orthorhombic Nb2O5(010) surface (space group Pmmn), 19.3 Å thin film by GGA-PBE (remark: doubtful: it includes the strain energy of another functional's geometry) => surface energy 0.50 J/m2
L10 FeNi(110) surface (space group P4/mmm), 3.6 Å thin film by GGA-PBE => surface energy 2.28 J/m2
Zr3N2 (space group R-3c), (0001) surface, 7.9 Å film by PET-MAD-S 1.6 (machine-learned potential) => surface energy 2.58 J/m2
hexagonal C2MoTa (space group P-6m2), neutral molybdenum vacancy defect (VMo), 36-atom supercell by GGA-PBEsol => density of states within about 0.4 eV of the Fermi level 0.455 states/eV per atom